Calculated properties

Compound; Theory; Remark; Result
face-centered cubic Ag(111) deposited on orthorhombic Au2O3(010); r²SCAN+rVV10; this method failed a lab check: work of separation; work of separation W_sep 2.36 J/m²
P63/mmc Tc(0001) on Pnma Cd2GeAs4(100); r²SCAN+rVV10; -; "minimum interfacial distance 2.44 Å; dipole potential step across the interface -0.35 eV"
two-layer CdBr2; r²SCAN+rVV10; -; "ideal work of separation 0.188 J/m²; shear stiffness 9.9 GPa/nm; vertical gap between the layers' outermost atomic centres 3.178 Å"
crystalline W3ZrN4 on amorphous ZrO2; r2SCAN; a learned potential made the glass; "electrode work function (WF) after interface cleavage 4.392 eV; unrelaxed interfacial separation energy per unit area 1.820 J/m²"
GaSb/In0.75Al0.1875Ga0.0625As on GaSb(110); HSE06 + spin-orbit coupling; -; "CBO (In0.75Al0.1875Ga0.0625As − GaSb) -0.802 eV; VBO (GaSb − In0.75Al0.1875Ga0.0625As) 0.639 eV; calculated bandgap of GaSb 0.593 eV; calculated bandgap of In0.75Al0.1875Ga0.0625As 0.430 eV"
trirutile MgSb2O6(100) covered by orthorhombic Ag3Sn(001); r²SCAN+rVV10 with HSE06 band edges; this method failed a lab check: a barrier's change between two metals on one substrate; "n-type Schottky barrier height 0.00 eV; p-type Schottky barrier height 3.27 eV"
tetragonal HgCdTe2(100) [zincblende (110)] deposited on tetragonal Zr3GeO8(101); r²SCAN+rVV10; -; "work of separation W_sep 0.63 J/m²; minimum interfacial distance 2.22 Å; dipole potential step across the interface 0.54 eV"
rhombohedral MgTiO3(10-14) covered by orthorhombic Nb3B4(101); r²SCAN+rVV10 with HSE06 band edges; this method failed a lab check: a barrier's change between two metals on one substrate; "n-type Schottky barrier height 0.67 eV; p-type Schottky barrier height 4.60 eV"